Calculations on a surface Ru atom (bonded to 6 Al and 4 Ru, and to Si and Cl of the adsorbate; 0.2 Å above the adsorbate-free surface's top heavy atom) beside reacted SiMe3Cl (split into C2H6Si (on Ru), CH3 (on Ru) and Cl (on Al and Ru)) on clean RuAl(110) slab (coverage 1.00 per nm²) with RPBE ΔSCF on r2SCAN+rVV10 geometries (remark: its lab check passed, but had no case like this; other products may be lower) yield a Ru 3d5/2 binding energy shift relative to the substrate peak of 0.27 eV.